crystal & space group & method & incompressibility [GPa] \\
\hline
MnFe3B8 & Pm & r²SCAN & 322 \\
ordered BaTa2Se1.5S2.5 & Pm & r2SCAN+rVV10 & 79 \\
Bi4As2Te3 & P-3m1 & r2SCAN+D4 & 36 \\
Li4Mn3V(PO4)4 & Pm & r2SCAN+U & 93 \\
MgV2O4 & I41/a & r2SCAN+U & 177 \\
RbMoO2 & R-3m & r2SCAN+U & 108 \\
AuF4 & P21/c & r2SCAN+rVV10 & 24 \\
TiSiO4 (titanium orthosilicate) & I41/a & r²SCAN & 230 \\